Relaxed structures from a DFT study of a neutral Bi atom on Si's site in clean Si(001)-2×1, with its top layer of As

They can include metastable forms and reference structures, such as a clean host or a free molecule. Learned potentials proposed many of the starting structures, and made any amorphous part.

A slab (As16BiH32Si207, net moment 1 μB), relaxed in r2SCAN+rVV10 with the first 64 atoms held:
256
Lattice="15.3748 0 0 0 15.3748 0 0 0 32.5" pbc="T T F"
H 1.133 1.922 6
H 2.711 1.922 6
H 4.977 1.922 6
H 6.554 1.922 6
H 8.82 1.922 6
H 10.398 1.922 6
H 12.664 1.922 6
H 14.242 1.922 6
H 1.133 5.766 6
H 2.711 5.766 6
H 4.977 5.766 6
H 6.554 5.766 6
H 8.82 5.766 6
H 10.398 5.766 6
H 12.664 5.766 6
H 14.242 5.766 6
H 1.133 9.609 6
H 2.711 9.609 6
H 4.977 9.609 6
H 6.554 9.609 6
H 8.82 9.609 6
H 10.398 9.609 6
H 12.664 9.609 6
H 14.242 9.609 6
H 1.133 13.453 6
H 2.711 13.453 6
H 4.977 13.453 6
H 6.554 13.453 6
H 8.82 13.453 6
H 10.398 13.453 6
H 12.664 13.453 6
H 14.242 13.453 6
Si 0 1.922 6.968
Si 3.844 1.922 6.968
Si 7.687 1.922 6.968
Si 11.531 1.922 6.968
Si 0 5.766 6.968
Si 3.844 5.766 6.968
Si 7.687 5.766 6.968
Si 11.531 5.766 6.968
Si 0 9.609 6.968
Si 3.844 9.609 6.968
Si 7.687 9.609 6.968
Si 11.531 9.609 6.968
Si 0 13.453 6.968
Si 3.844 13.453 6.968
Si 7.687 13.453 6.968
Si 11.531 13.453 6.968
Si 0 0 8.327
Si 3.844 0 8.327
Si 7.687 0 8.327
Si 11.531 0 8.327
Si 0 3.844 8.327
Si 3.844 3.844 8.327
Si 7.687 3.844 8.327
Si 11.531 3.844 8.327
Si 0 7.687 8.327
Si 3.844 7.687 8.327
Si 7.687 7.687 8.327
Si 11.531 7.687 8.327
Si 0 11.531 8.327
Si 3.844 11.531 8.327
Si 7.687 11.531 8.327
Si 11.531 11.531 8.327
Si 1.922 0 9.681
Si 5.766 0 9.688
Si 9.609 0 9.68
Si 13.452 0.001 9.688
Si 1.922 3.844 9.68
Si 5.766 3.844 9.688
Si 9.609 3.844 9.68
Si 13.453 3.844 9.688
Si 1.922 7.687 9.68
Si 5.766 7.687 9.688
Si 9.609 7.687 9.68
Si 13.453 7.687 9.688
Si 1.922 11.531 9.681
Si 5.766 11.531 9.688
Si 9.609 11.531 9.68
Si 13.452 11.53 9.688
Si 1.922 1.922 11.036
Si 5.767 1.922 11.05
Si 9.609 1.922 11.035
Si 1.922 5.766 11.035
Si 5.766 5.766 11.05
Si 9.609 5.766 11.034
Si 1.922 9.609 11.036
Si 5.767 9.609 11.05
Si 9.609 9.609 11.035
Si 1.921 13.453 11.037
Si 5.767 13.453 11.05
Si 9.608 13.453 11.034
Si 13.449 13.453 11.047
Si 13.453 1.922 11.051
Si 13.452 5.766 11.05
Si 13.453 9.609 11.051
Si 0.009 1.923 12.402
Si 3.837 1.923 12.401
Si 7.698 1.922 12.402
Si 11.521 1.923 12.402
Si 0.008 5.766 12.4
Si 3.836 5.766 12.401
Si 7.697 5.766 12.401
Si 11.521 5.766 12.401
Si 0.009 9.608 12.402
Si 3.837 9.608 12.401
Si 7.698 9.609 12.402
Si 11.521 9.609 12.402
Si 0.003 13.453 12.398
Si 3.837 13.453 12.402
Si 7.697 13.453 12.401
Si 11.52 13.453 12.401
Si 0.01 -0.001 13.758
Si 3.835 0.001 13.76
Si 7.703 0 13.76
Si 11.515 0 13.76
Si 0.013 3.846 13.761
Si 3.832 3.844 13.761
Si 7.703 3.844 13.761
Si 11.515 3.845 13.761
Si 0.013 7.685 13.761
Si 3.832 7.687 13.761
Si 7.703 7.687 13.761
Si 11.516 7.687 13.761
Si 0.01 11.533 13.758
Si 3.835 11.53 13.76
Si 7.703 11.531 13.76
Si 11.515 11.531 13.76
Si 5.771 0.001 15.093
Si 13.448 0.003 15.09
Si 1.923 3.845 15.146
Si 5.768 3.845 15.092
Si 13.45 3.847 15.091
Si 1.923 7.686 15.146
Si 5.768 7.686 15.092
Si 13.451 7.684 15.091
Si 1.922 11.536 15.138
Si 5.771 11.53 15.093
Si 13.448 11.528 15.09
Si 1.922 15.369 15.139
Si 9.609 0.001 15.152
Si 9.609 3.845 15.152
Si 9.609 7.686 15.152
Si 9.609 11.53 15.152
Si 5.77 1.924 16.44
Si 13.443 1.926 16.439
Si 5.768 5.766 16.441
Si 13.447 5.766 16.444
Si 5.77 9.607 16.44
Si 13.443 9.604 16.439
Si 5.776 13.453 16.44
Si 13.458 13.453 16.431
Si 1.914 1.915 16.504
Si 9.607 1.923 16.524
Si 1.925 5.766 16.521
Si 9.609 5.766 16.527
Si 1.914 9.616 16.504
Si 9.608 9.608 16.524
Si 1.938 13.453 16.516
Si 9.612 13.453 16.522
Si 3.876 1.908 17.817
Si 7.647 1.927 17.848
Si 11.568 1.933 17.849
Si 15.327 1.919 17.826
Si 3.892 5.766 17.842
Si 7.644 5.766 17.847
Si 15.331 5.766 17.834
Si 3.876 9.623 17.817
Si 7.647 9.604 17.848
Si 11.568 9.598 17.849
Si 15.327 9.612 17.826
Si 3.904 13.453 17.845
Si 7.65 13.453 17.846
Si 11.582 13.453 17.832
Si 15.344 13.453 17.82
Si 11.57 5.765 17.852
Si 3.925 0.005 19.201
Si 7.634 0.004 19.204
Si 11.607 0.001 19.189
Si 3.889 3.82 19.175
Si 7.626 3.849 19.213
Si 15.3 3.838 19.186
Si 11.572 3.853 19.225
Si 3.889 7.711 19.174
Si 7.626 7.681 19.214
Si 11.572 7.678 19.225
Si 15.3 7.693 19.186
Si 3.925 11.527 19.201
Si 7.634 11.527 19.204
Si 11.607 11.53 19.189
Si 15.329 11.536 19.18
Si 15.329 15.37 19.18
Si 9.627 0.006 20.421
Si 1.909 3.835 20.411
Si 1.909 7.696 20.411
Si 1.935 11.533 20.417
Si 9.627 11.525 20.421
Si 1.935 15.373 20.417
Si 9.591 3.864 20.485
Si 9.591 7.667 20.486
Si 5.783 0.012 20.699
Si 5.738 3.806 20.655
Si 13.451 3.842 20.683
Si 5.738 7.726 20.654
Si 13.451 7.689 20.683
Si 5.783 11.519 20.699
Si 13.476 11.54 20.66
Si 13.476 15.365 20.66
Si 1.94 1.919 21.721
Si 9.639 1.915 21.749
Si 1.845 5.766 21.697
Si 1.94 9.613 21.721
Si 9.639 9.616 21.749
Si 1.94 13.453 21.723
Si 9.634 13.453 21.713
Si 9.589 5.765 21.842
Si 5.544 5.766 21.928
Si 5.809 1.927 22.135
Si 13.489 1.902 22.067
Si 13.437 5.765 22.091
Si 5.808 9.604 22.135
Si 13.489 9.629 22.068
Si 5.783 13.453 22.092
Si 13.476 13.453 22.078
Si 0.194 1.913 23.244
Si 11.418 1.886 23.24
Si 3.572 5.766 23.21
Si 0.194 9.618 23.243
Si 11.418 9.645 23.24
Si 0.193 13.453 23.246
Si 7.889 13.453 23.234
Si 11.383 13.453 23.238
Si 3.683 1.923 23.252
Si 7.935 1.863 23.319
Si 0.139 5.766 23.253
Si 11.38 5.765 23.306
Si 3.683 9.608 23.252
Si 7.934 9.668 23.318
Si 3.684 13.453 23.252
Bi 7.658 5.764 23.706
As 3.21 0.001 24.679
As 0.631 3.84 24.67
As 11.093 3.766 24.713
As 3.183 3.854 24.66
As 0.631 7.692 24.67
As 3.183 7.677 24.66
As 11.092 7.764 24.713
As 0.657 11.533 24.676
As 3.21 11.53 24.679
As 8.368 11.594 24.685
As 10.926 11.551 24.677
As 8.369 15.312 24.685
As 0.658 15.372 24.677
As 10.927 15.354 24.676
As 8.629 3.448 25.009
As 8.627 8.081 25.007

A slab (As16BiH32Si207, net moment 1 μB), relaxed in r2SCAN+rVV10 with the first 64 atoms held:
256
Lattice="15.3748 0 0 0 15.3748 0 0 0 32.5" pbc="T T F"
H 1.133 1.922 6
H 2.711 1.922 6
H 4.977 1.922 6
H 6.554 1.922 6
H 8.82 1.922 6
H 10.398 1.922 6
H 12.664 1.922 6
H 14.242 1.922 6
H 1.133 5.766 6
H 2.711 5.766 6
H 4.977 5.766 6
H 6.554 5.766 6
H 8.82 5.766 6
H 10.398 5.766 6
H 12.664 5.766 6
H 14.242 5.766 6
H 1.133 9.609 6
H 2.711 9.609 6
H 4.977 9.609 6
H 6.554 9.609 6
H 8.82 9.609 6
H 10.398 9.609 6
H 12.664 9.609 6
H 14.242 9.609 6
H 1.133 13.453 6
H 2.711 13.453 6
H 4.977 13.453 6
H 6.554 13.453 6
H 8.82 13.453 6
H 10.398 13.453 6
H 12.664 13.453 6
H 14.242 13.453 6
Si 0 1.922 6.968
Si 3.844 1.922 6.968
Si 7.687 1.922 6.968
Si 11.531 1.922 6.968
Si 0 5.766 6.968
Si 3.844 5.766 6.968
Si 7.687 5.766 6.968
Si 11.531 5.766 6.968
Si 0 9.609 6.968
Si 3.844 9.609 6.968
Si 7.687 9.609 6.968
Si 11.531 9.609 6.968
Si 0 13.453 6.968
Si 3.844 13.453 6.968
Si 7.687 13.453 6.968
Si 11.531 13.453 6.968
Si 0 0 8.327
Si 3.844 0 8.327
Si 7.687 0 8.327
Si 11.531 0 8.327
Si 0 3.844 8.327
Si 3.844 3.844 8.327
Si 7.687 3.844 8.327
Si 11.531 3.844 8.327
Si 0 7.687 8.327
Si 3.844 7.687 8.327
Si 7.687 7.687 8.327
Si 11.531 7.687 8.327
Si 0 11.531 8.327
Si 3.844 11.531 8.327
Si 7.687 11.531 8.327
Si 11.531 11.531 8.327
Si 1.922 0 9.681
Si 5.766 0.001 9.688
Si 9.609 0 9.681
Si 13.453 0.002 9.686
Si 1.922 3.844 9.681
Si 5.765 3.844 9.688
Si 9.609 3.844 9.681
Si 13.453 3.844 9.688
Si 1.922 7.688 9.681
Si 5.766 7.687 9.688
Si 9.609 7.687 9.681
Si 13.453 7.687 9.688
Si 1.922 11.531 9.681
Si 5.766 11.531 9.688
Si 9.609 11.531 9.681
Si 13.453 11.529 9.686
Si 1.922 1.922 11.037
Si 9.609 1.922 11.037
Si 1.922 5.766 11.036
Si 9.609 5.765 11.036
Si 13.453 5.766 11.049
Si 1.922 9.609 11.037
Si 9.609 9.609 11.037
Si 1.922 13.453 11.036
Si 5.766 13.453 11.048
Si 9.609 13.453 11.036
Si 13.453 13.453 11.041
Si 5.766 1.922 11.05
Si 13.453 1.922 11.05
Si 5.766 5.766 11.051
Si 5.766 9.609 11.05
Si 13.453 9.609 11.05
Si 0.009 1.922 12.403
Si 3.836 1.922 12.403
Si 7.695 1.922 12.403
Si 11.523 1.921 12.403
Si 0.008 5.766 12.402
Si 3.835 5.765 12.403
Si 7.696 5.766 12.403
Si 11.523 5.765 12.402
Si 0.008 9.61 12.403
Si 3.836 9.609 12.403
Si 7.695 9.609 12.403
Si 11.522 9.609 12.403
Si 0.004 13.454 12.395
Si 3.837 13.453 12.401
Si 7.694 13.453 12.401
Si 11.527 13.452 12.395
Si 3.832 -0.001 13.761
Si 7.699 0 13.761
Si 0.013 3.845 13.762
Si 3.831 3.844 13.762
Si 7.701 3.844 13.762
Si 11.518 3.844 13.762
Si 0.013 7.688 13.762
Si 3.831 7.687 13.762
Si 7.7 7.687 13.762
Si 11.518 7.686 13.762
Si 0.01 11.536 13.756
Si 3.833 11.531 13.761
Si 7.699 11.532 13.761
Si 11.521 11.535 13.757
Si 0.01 15.371 13.757
Si 11.521 15.37 13.756
Si 5.765 -0.001 15.097
Si 13.453 0 15.093
Si 1.922 3.843 15.148
Si 5.766 3.843 15.094
Si 9.609 3.842 15.148
Si 13.453 3.845 15.094
Si 1.922 7.689 15.148
Si 5.765 7.688 15.094
Si 9.609 7.688 15.148
Si 13.453 7.686 15.094
Si 1.919 11.539 15.138
Si 5.766 11.532 15.097
Si 9.612 11.538 15.14
Si 13.453 11.531 15.093
Si 1.919 15.367 15.14
Si 9.613 15.367 15.138
Si 5.766 1.923 16.444
Si 13.453 1.924 16.442
Si 5.766 5.765 16.443
Si 13.453 5.766 16.443
Si 5.765 9.608 16.444
Si 13.453 9.607 16.442
Si 5.766 13.453 16.449
Si 13.453 13.453 16.44
Si 1.913 1.912 16.505
Si 9.618 1.91 16.505
Si 1.924 5.766 16.52
Si 9.607 5.765 16.52
Si 1.913 9.621 16.505
Si 9.618 9.619 16.505
Si 1.928 13.453 16.52
Si 9.603 13.453 16.52
Si 3.873 1.909 17.826
Si 7.659 1.906 17.825
Si 11.572 1.922 17.838
Si 15.334 1.921 17.837
Si 3.886 5.767 17.843
Si 7.645 5.764 17.843
Si 11.57 5.766 17.841
Si 15.336 5.765 17.841
Si 3.872 9.625 17.825
Si 7.658 9.622 17.826
Si 11.572 9.61 17.837
Si 15.334 9.61 17.837
Si 11.568 13.454 17.834
Si 15.338 13.452 17.834
Si 3.889 13.454 17.854
Si 7.643 13.452 17.854
Si 3.91 0.005 19.213
Si 7.623 0.003 19.213
Si 11.589 -0.001 19.194
Si 3.877 3.826 19.178
Si 7.655 3.823 19.177
Si 11.588 3.844 19.2
Si 15.317 3.843 19.2
Si 3.877 7.708 19.177
Si 7.654 7.705 19.178
Si 11.589 7.688 19.2
Si 15.318 7.688 19.199
Si 3.908 11.528 19.213
Si 7.621 11.526 19.213
Si 11.588 11.534 19.193
Si 15.317 11.532 19.194
Si 15.318 15.372 19.193
Si 1.922 0.002 20.435
Si 9.611 0.003 20.436
Si 1.919 7.687 20.45
Si 1.92 11.528 20.436
Si 9.61 11.529 20.435
Si 1.918 3.844 20.45
Si 9.612 3.844 20.45
Si 9.613 7.687 20.451
Si 5.767 3.643 20.561
Si 5.764 7.888 20.561
Si 13.453 3.838 20.672
Si 13.453 7.693 20.672
Si 5.765 11.54 20.71
Si 13.453 11.54 20.663
Si 5.767 15.366 20.71
Si 13.453 15.365 20.663
Si 1.915 1.921 21.749
Si 9.616 9.61 21.749
Si 1.921 13.453 21.735
Si 9.61 13.453 21.735
Si 9.616 1.921 21.75
Si 1.873 5.766 21.761
Si 9.658 5.765 21.761
Si 1.915 9.61 21.75
Si 5.767 1.89 22.145
Si 13.453 1.905 22.065
Si 13.453 5.766 22.068
Si 5.764 9.641 22.145
Si 13.453 9.626 22.065
Si 5.766 13.453 22.115
Si 13.453 13.453 22.083
Bi 5.766 5.765 22.218
Si 0.146 1.906 23.25
Si 3.643 1.931 23.296
Si 7.89 1.932 23.299
Si 11.387 1.905 23.25
Si 0.12 5.766 23.263
Si 11.412 5.765 23.263
Si 0.145 9.626 23.25
Si 3.642 9.599 23.298
Si 7.889 9.6 23.296
Si 11.385 9.625 23.25
Si 0.169 13.453 23.251
Si 3.661 13.452 23.267
Si 7.871 13.454 23.267
Si 11.362 13.453 23.251
Si 3.394 5.767 23.49
Si 8.138 5.764 23.491
As 0.51 3.822 24.696
As 11.025 3.821 24.695
As 0.507 7.71 24.695
As 11.022 7.709 24.696
As 0.622 11.539 24.684
As 3.176 11.538 24.7
As 8.356 11.538 24.699
As 10.91 11.537 24.685
As 0.622 15.369 24.685
As 3.175 15.368 24.699
As 8.355 15.367 24.701
As 10.909 15.367 24.684
As 3.054 3.794 24.807
As 8.481 3.795 24.811
As 3.051 7.736 24.81
As 8.478 7.737 24.808

A slab (As16BiH32Si207, net moment 0.8 μB), relaxed in r2SCAN+rVV10 with the first 64 atoms held:
256
Lattice="15.3748 0 0 0 15.3748 0 0 0 32.5" pbc="T T F"
H 1.133 1.922 6
H 2.711 1.922 6
H 4.977 1.922 6
H 6.554 1.922 6
H 8.82 1.922 6
H 10.398 1.922 6
H 12.664 1.922 6
H 14.242 1.922 6
H 1.133 5.766 6
H 2.711 5.766 6
H 4.977 5.766 6
H 6.554 5.766 6
H 8.82 5.766 6
H 10.398 5.766 6
H 12.664 5.766 6
H 14.242 5.766 6
H 1.133 9.609 6
H 2.711 9.609 6
H 4.977 9.609 6
H 6.554 9.609 6
H 8.82 9.609 6
H 10.398 9.609 6
H 12.664 9.609 6
H 14.242 9.609 6
H 1.133 13.453 6
H 2.711 13.453 6
H 4.977 13.453 6
H 6.554 13.453 6
H 8.82 13.453 6
H 10.398 13.453 6
H 12.664 13.453 6
H 14.242 13.453 6
Si 0 1.922 6.968
Si 3.844 1.922 6.968
Si 7.687 1.922 6.968
Si 11.531 1.922 6.968
Si 0 5.766 6.968
Si 3.844 5.766 6.968
Si 7.687 5.766 6.968
Si 11.531 5.766 6.968
Si 0 9.609 6.968
Si 3.844 9.609 6.968
Si 7.687 9.609 6.968
Si 11.531 9.609 6.968
Si 0 13.453 6.968
Si 3.844 13.453 6.968
Si 7.687 13.453 6.968
Si 11.531 13.453 6.968
Si 0 0 8.327
Si 3.844 0 8.327
Si 7.687 0 8.327
Si 11.531 0 8.327
Si 0 3.844 8.327
Si 3.844 3.844 8.327
Si 7.687 3.844 8.327
Si 11.531 3.844 8.327
Si 0 7.687 8.327
Si 3.844 7.687 8.327
Si 7.687 7.687 8.327
Si 11.531 7.687 8.327
Si 0 11.531 8.327
Si 3.844 11.531 8.327
Si 7.687 11.531 8.327
Si 11.531 11.531 8.327
Si 1.922 0.002 9.678
Si 5.765 0.001 9.689
Si 9.609 0 9.68
Si 13.453 0.001 9.688
Si 1.922 3.844 9.68
Si 5.765 3.844 9.689
Si 9.609 3.844 9.681
Si 13.453 3.843 9.689
Si 1.922 7.687 9.68
Si 5.765 7.688 9.689
Si 9.609 7.687 9.681
Si 13.453 7.687 9.689
Si 1.922 11.529 9.678
Si 5.765 11.53 9.688
Si 9.609 11.531 9.68
Si 13.453 11.531 9.689
Si 1.922 1.923 11.035
Si 9.609 1.922 11.037
Si 1.922 5.766 11.034
Si 9.609 5.766 11.036
Si 1.922 9.608 11.035
Si 9.609 9.609 11.037
Si 1.922 13.453 11.026
Si 5.765 13.453 11.05
Si 9.609 13.453 11.034
Si 13.454 13.453 11.05
Si 5.765 1.922 11.051
Si 13.454 1.922 11.051
Si 5.765 5.766 11.051
Si 13.454 5.765 11.051
Si 5.764 9.609 11.051
Si 13.454 9.609 11.051
Si 0.011 1.923 12.403
Si 3.834 1.922 12.403
Si 7.696 1.922 12.403
Si 11.523 1.92 12.403
Si 0.01 5.765 12.402
Si 3.833 5.766 12.402
Si 7.696 5.766 12.402
Si 11.523 5.765 12.402
Si 0.01 9.609 12.403
Si 3.833 9.608 12.403
Si 7.696 9.611 12.403
Si 11.522 9.608 12.403
Si 0.014 13.453 12.395
Si 3.83 13.453 12.395
Si 7.697 13.453 12.4
Si 11.522 13.452 12.4
Si 7.702 -0.001 13.761
Si 0.016 3.845 13.763
Si 3.827 3.845 13.763
Si 7.7 3.845 13.761
Si 11.518 3.843 13.762
Si 0.017 7.687 13.763
Si 3.827 7.686 13.763
Si 7.7 7.688 13.762
Si 11.518 7.686 13.761
Si 0.02 11.536 13.756
Si 3.823 11.534 13.757
Si 7.701 11.533 13.76
Si 11.517 11.532 13.761
Si 0.021 15.372 13.757
Si 3.824 15.37 13.756
Si 11.518 15.373 13.76
Si 5.763 3.844 15.09
Si 9.61 3.842 15.148
Si 13.454 3.842 15.09
Si 5.765 7.689 15.091
Si 9.609 7.689 15.148
Si 13.455 7.687 15.09
Si 5.758 11.54 15.081
Si 9.609 11.534 15.149
Si 13.459 11.539 15.081
Si 5.76 15.367 15.081
Si 9.609 15.372 15.149
Si 13.461 15.366 15.081
Si 1.922 -0.001 15.154
Si 1.923 3.846 15.155
Si 1.921 7.686 15.155
Si 1.922 11.532 15.154
Si 5.75 1.912 16.422
Si 13.468 1.91 16.422
Si 5.763 5.767 16.44
Si 13.456 5.764 16.44
Si 5.75 9.621 16.422
Si 13.468 9.619 16.422
Si 5.763 13.454 16.44
Si 13.456 13.452 16.44
Si 1.922 1.923 16.526
Si 9.61 1.921 16.521
Si 1.922 5.766 16.53
Si 9.609 5.765 16.518
Si 1.922 9.608 16.526
Si 9.609 9.61 16.521
Si 1.922 13.453 16.526
Si 9.609 13.453 16.526
Si 3.889 1.923 17.843
Si 7.627 1.899 17.816
Si 11.592 1.902 17.816
Si 15.332 1.918 17.842
Si 3.892 5.767 17.848
Si 7.643 5.766 17.837
Si 11.575 5.765 17.837
Si 15.327 5.765 17.848
Si 3.887 9.613 17.842
Si 7.627 9.629 17.816
Si 11.591 9.632 17.816
Si 15.33 9.608 17.843
Si 3.89 13.454 17.843
Si 7.64 13.453 17.842
Si 11.579 13.453 17.842
Si 15.329 13.452 17.843
Si 3.907 0.001 19.204
Si 11.6 -0.001 19.205
Si 3.911 3.845 19.208
Si 7.58 3.821 19.165
Si 11.641 3.823 19.166
Si 15.309 3.841 19.206
Si 3.909 7.69 19.206
Si 7.577 7.708 19.166
Si 11.638 7.71 19.165
Si 15.307 7.686 19.208
Si 3.908 11.533 19.204
Si 7.618 11.532 19.205
Si 11.6 11.534 19.206
Si 15.311 11.53 19.204
Si 7.619 15.372 19.206
Si 15.311 15.373 19.204
Si 9.613 3.613 20.267
Si 9.606 7.918 20.267
Si 1.921 -0.001 20.431
Si 1.924 3.839 20.429
Si 1.92 7.692 20.429
Si 1.923 11.532 20.431
Si 9.61 11.553 20.428
Si 9.609 15.353 20.428
Si 5.764 3.84 20.705
Si 13.453 3.84 20.705
Si 5.765 7.691 20.705
Si 13.455 7.692 20.705
Si 5.762 11.535 20.692
Si 13.454 11.533 20.692
Si 5.765 15.373 20.692
Si 13.457 15.371 20.692
Si 1.922 1.92 21.735
Si 1.922 5.766 21.723
Bi 9.609 5.766 21.718
Si 1.922 9.612 21.735
Si 1.922 13.453 21.736
Si 9.609 13.453 21.742
Si 9.611 1.867 21.765
Si 9.607 9.664 21.765
Si 5.76 1.916 22.11
Si 13.46 1.915 22.109
Si 5.732 5.766 22.12
Si 13.486 5.765 22.12
Si 5.758 9.616 22.109
Si 13.458 9.616 22.11
Si 5.762 13.454 22.104
Si 13.457 13.452 22.104
Si 0.183 1.919 23.266
Si 3.661 1.92 23.266
Si 7.856 1.914 23.28
Si 11.366 1.913 23.281
Si 0.199 5.768 23.266
Si 3.644 5.763 23.267
Si 0.183 9.611 23.266
Si 3.66 9.613 23.266
Si 7.853 9.618 23.281
Si 11.363 9.617 23.28
Si 11.36 13.449 23.263
Si 0.178 13.455 23.264
Si 3.666 13.451 23.265
Si 7.859 13.457 23.263
Si 7.699 5.769 23.489
Si 11.519 5.762 23.488
As 0.643 0 24.697
As 3.198 -0.001 24.69
As 0.646 3.843 24.691
As 3.198 3.841 24.696
As 0.645 7.69 24.697
As 3.198 7.689 24.691
As 0.646 11.533 24.69
As 3.2 11.531 24.697
As 8.328 11.54 24.697
As 10.885 11.536 24.702
As 8.333 15.369 24.703
As 10.889 15.366 24.697
As 8.323 3.794 24.772
As 10.897 3.788 24.777
As 8.32 7.743 24.778
As 10.895 7.737 24.771
